α-cristobalite SiO2(101) surface with 4.9 single silanol groups per nm², band of the O-H stretch of OH bonded to Ge (one mode per cell) at the reacting site before the step Ge-O-H* + Hf(NMe2)4 → Ge-O-Hf(NMe2)3* + HNMe2 (earlier: GeCl4 binds at O-H and loses Cl as HCl, then H2O replaces the grafted group's Cl with OH, releasing HCl (three times)), 1.6 nm² per periodic cell by r²SCAN+rVV10 -> average interatomic distance in the bonds that stretch 0.963 Å, Cartesian IFC between the bonded atoms in the bond direction 49.7 eV/Å²